DFT results

Task: estimate the DFT (PBEsol) result for neutral Cu_i in C4Si3Ti (R3m, #160) (32-atom cell, μi = μi(pure element)).
Answer: energy of formation 2.7 eV